r²SCAN+rVV10 predicts that polar orthorhombic (Pca21) ZrO2 with Si on 6.25% of the cation sites and uncompensated vacancies on 1.56% of the O sites (stress-free, one quasi-random Zr30Si2O63 cell, uniform polarization reversal through the tetragonal structure) (remark: not checked against measurements; the path passes a structure below both polar states) has a barrier height for polarization switching of 22.3 meV per formula unit.

r²SCAN+rVV10 predicts that antipolar Pbca-ZrO₂ with 6.25% of the host cations replaced by titanium (zero stress, one Zr₃₀Ti₂O₆₄ special quasirandom structure (SQS)) (remark: not checked against measurements) has a smallest pseudocubic lattice constant of 5.011 Å, an intermediate-length cell edge in the pseudocubic setting of 5.067 Å and a largest of the three pseudocubic cell lengths of 5.242 Å.

r²SCAN+rVV10 gives one He atom in OSG (SiCOH) with one methyl group per Si atom (modeled as Si₂₂C₂₂O₃₃H₆₆) (at the saddle point of the hop through one cell's limiting aperture, centered 1.73 Å from the closest atom of the undeformed glass, nearest contact He–H 2.23 Å) (remark: the glass is a bond-switching model) a net atomic charge on He (Bader) of -0.01 e, a maximum host-atom displacement of 0.86 Å and a glass strain energy of 0.03 eV.

a collision-limit estimate on r²SCAN-D4//PBE0-D3(BJ) gives the gas-phase reaction Ti(SiH3)(OMe)3 → Ti(OMe)3 + SiH3 (remark: not checked against measurements) a maximum possible log10 k∞ at 200 °C, k∞ in s⁻¹ of -2.6, a maximum possible log10 k∞ at 300 °C, k∞ in s⁻¹ of 1.4 and a maximum possible log10 k∞ at 400 °C, k∞ in s⁻¹ of 4.2.

r²SCAN+rVV10//rev-vdW-DF2 gives H-covered W(110) surface (atomic H adlayer) (surface cell area 1.14 nm²) a mean reaction energy per adsorbate for forming the adlayer from H₂(g), at 16.7 nm⁻² of -0.77 eV, a mean reaction energy per adsorbate for forming the adlayer from H₂(g), at 22.0 nm⁻² of -0.60 eV and a mean reaction energy per adsorbate for forming the adlayer from H₂(g), at 23.7 nm⁻² of -0.54 eV.

DFT (r2SCAN) predicts that a Cl_Si center in Ni₃Si [No. 221] (remark: not checked against measurements) has a defect formation energy relative to the lowest-energy Cl site at the Ni-rich limit where a native defect becomes spontaneous of 0.00 eV, a defect formation energy relative to the lowest-energy Cl site at the Si-rich limit where a native defect becomes spontaneous of 0.28 eV and a defect formation energy relative to the lowest-energy Cl site, with chemical potentials halfway between their extremes of 0.00 eV.

CCSD(T)//ωB97X-D3(BJ) predicts that the gas-phase dissociative ionization e⁻ + ReS2 → ReS + S⁺ + 2 e⁻ (remark: not checked against measurements; a large triples correction; a ground state's spin is unsure) has a thermochemical onset at 0 K of 15.32 eV.

DFT (r2SCAN) gives a Rhᵢ center in RhSi [No. 198] (remark: another form has nearly the same energy) a ΔV_rel, 216-site supercell of 26.9 Å^3, a nearest defect atom–Si distance of 2.15 Å and a Q_Bader(Rh), defect atom of -1.73 e.

rev-vdW-DF2 gives HCOOH adsorbed on Rh(211) precovered with 1.7 hfac per nm² (1.78 nm² cell, hfac: hexafluoroacetylacetonate) (remark: this method missed its lab check on clean surfaces; the search may have missed a lower arrangement of the layer; the clean surface's cell may differ in width) a shift in adsorption energy vs. the clean surface (positive if weaker) of -0.13 eV.

rev-vdW-DF2 gives PdF₄ [No. 43] (remark: not checked against measurements; counts from a falsely ferromagnetic state of an element) a formation energy of -1.25 eV atom⁻¹.

r²SCAN+rVV10 predicts that the reaction O-H* + MoCl5 → O-MoCl4* + HCl at a full inhibitor layer of acetylacetone (enol) (bound by Hacac + OH* → C5H7O2* + H2O; 3.6 per nm²) on amorphous Al₂O₃ with 7.2 OH/nm² (1.11 nm² supercell) (remark: a surface atom is drawn up, over an unknown barrier; an unconfirmed saddle; one patch of a glass that a learned potential made; the slab has a lower form) has a Bader charge of the reacting O atom at the transition state of -1.22 e, a Bader charge of the reacting H atom at the transition state of 0.49 e, a Bader charge of the reacting Mo atom at the transition state of 2.19 e and a Bader charge of the reacting Cl atom at the transition state of -0.49 e.

r²SCAN+rVV10//rev-vdW-DF2 gives the process Hf(NH)Br₂(a) → Hf(HBr)NBr(a) at the Hf/N-terminated HfN(100) surface (remark: the same calculation in rev-vdW-DF2 missed its lab check; the program warned about an electronic state; probably too high; only an estimate, as no saddle converged) an activation energy from the adsorbed reactant of 3.31 eV.

r²SCAN with spin–orbit coupling + Boltzmann transport with a constant relaxation time predicts that B2 RuZr [No. 221] (cell and coordinates from the r²SCAN meta-GGA) (remark: the same calculation in r2SCAN missed its lab check on Hall coefficients for a constant mean free path) has an initial slope dρ_H/dB of the ordinary Hall resistivity at 295 K (negative if electron-like) of 3.39 ×10⁻¹⁰ m³/C.

r²SCAN ΔSCF on HSE06 geometries predicts that a Si atom (bonded to 3 O at 1.62 to 1.64 Å and 1 Si at 2.41 Å; 1.2 Å from the defect's centre; 4.0 Å into the amorphous SiO2 from the interface) at an O vacancy (charge 0; 3.4 Å into the amorphous SiO2 from the interface) in a stack of SiO2 on Si(110) (remark: atoms' shifts narrowly missed their lab check; one small model of the interface; the frozen core made Si's shifts 12% too large in test molecules) has a Si 2p BE shift vs. the same atom without the defect of -0.69 eV.

a collision-limit estimate on PBE0-D3(BJ) predicts that the gas-phase reaction SiMe3(NH2) → SiMe3 + NH2 (remark: not checked against measurements) has a maximum possible log10 k∞ at 200 °C, k∞ in s⁻¹ of -29.8, a maximum possible log10 k∞ at 300 °C, k∞ in s⁻¹ of -21.5 and a maximum possible log10 k∞ at 400 °C, k∞ in s⁻¹ of -15.6.

binary-encounter-Bethe (BEB) theory on Hartree-Fock orbitals with an ωB97M-V threshold gives gaseous PH(NH2) (name: amidohydridophosphorus) (remark: not checked against measurements; a structure keeps a stray imaginary mode) a 8 eV total electron ionisation (EI) cross-section of 0.0989 Å², a 10 eV total electron ionisation (EI) cross-section of 0.426 Å², a 12 eV total electron ionisation (EI) cross-section of 0.869 Å², a 15 eV total electron ionisation (EI) cross-section of 1.78 Å², a 20 eV total electron ionisation (EI) cross-section of 3.23 Å² and a 30 eV total electron ionisation (EI) cross-section of 5.21 Å².

hybrid DFT (HSE06) predicts that a Znᵢ center in C-type Sc₂O₃ has a Zn–O nearest-neighbour bond length for charge +2 of 2.08 Å, a Zn–O nearest-neighbour bond length for charge 0 of 2.03 Å and a Zn–O nearest-neighbour bond length for charge -2 of 1.93 Å.

RPBE gives a single Ru adatom at a B step (with a triangular microfacet) of Ru(0001), with Ag in every third edge site (remark: the adatom is metastable, as it's lower once it enters or rearranges the surface; functionals disagree on its spin; the added element's arrangement is assumed) an energy change for attachment to the step from the lower terrace, relative to the terrace site of -0.466 eV.

PBEsol on rescaled r²SCAN geometries predicts that the defect pair of silicon and off-center fluorine, each replacing one aluminum atom, in Al [No. 225] (108-site cell, d_pair = 4.11 Å, site-to-site distance 2.82 Å, no host neighbors in common, CN(F–Al) = 3) (remark: the same calculation in r2SCAN missed its lab check on indium's pairs in Cu and Ag; takes r2SCAN's k-mesh correction, which is too large for this functional; may include binding to the vacancy beside F) has an Eb (positive if bound) of 0.045 eV.

r²SCAN-D4//ωB97X-D3(BJ) gives the gas-phase dissociative ionization e⁻ + Nb(O)Me → NbO⁺ + CH3 + 2 e⁻ (remark: not checked against measurements) a thermochemical onset at 0 K of 9.92 eV.

r²SCAN+rVV10 predicts that the 180° domain wall on (31-40) in wurtzite GaN (an IDB* with a kink every 3½ cells, whose step moves those kinks, at +1% biaxial strain across the polar axis) (remark: not checked against measurements; small changes of the gap are unreliable) has a theoretical E_gap (of a single domain, on the supercell's k-mesh) of 2.26 eV, a theoretical E_gap (with the walls, on the supercell's k-mesh) of 2.24 eV, a valence band edge relative to the single-domain value of 0.05 eV and a conduction-band edge shift relative to a single domain of 0.02 eV.

DFT (r2SCAN) predicts that Sc-site Hf at the (111) superlattice intrinsic stacking fault in ScAl₃ [No. 221] (displacement vector 1/3[-1-12]) has a Q_Bader(Hf), site nearest the fault plane of 0.82 e, a nearest-neighbor distance of Hf on the site nearest the fault plane of 2.879 Å, a Q_Bader(Hf), far from the fault of 0.76 e, a distance between Hf and its closest neighboring atom, far from the fault of 2.89 Å and a defect relaxation volume away from the fault, in the bulk-like region of -2.0 Å^3.

DFT (r2SCAN) predicts that one Cl atom replacing one O atom in a-Ga₂O₃ (at an O site with original Ga–O bond lengths of 1.83, 1.91 and 1.92 Å, EF at the CBM, referenced to ½Cl₂ and ½O₂) (remark: a learned potential made the glass; not checked against measurements; one site in one model; the ion has left its site, so it's more like an interstitial near a neutral vacancy) has a ΔEf (charge -1) of 3.50 eV.

r²SCAN + T-matrix and Boltzmann transport gives a Fe_Ga center in GaInZnO₄ [No. 160] (ordered structure, charge state +1, 4 unpaired electrons, free-carrier scattering neglected, defect concentration 1 × 10²⁰ cm⁻³) (remark: this method missed its lab check on dopants that give free carriers; the defect's scattering is probably a little low; leaves out scattering by the defect's spin or reorientation; the change in the bonds probably reaches beyond the atoms calculated; the real, disordered material conducts heat much less well) an average inverse phonon lifetime due to defects at 0.5 THz of 0.0039 ns⁻¹, an average inverse phonon lifetime due to defects at 1 THz of 0.048 ns⁻¹, an average inverse phonon lifetime due to defects at 1.5 THz of 0.21 ns⁻¹, an average inverse phonon lifetime due to defects at 2 THz of 0.66 ns⁻¹, an average inverse phonon lifetime due to defects at 3 THz of 15 ns⁻¹ and an average inverse phonon lifetime due to defects at 4 THz of 16 ns⁻¹.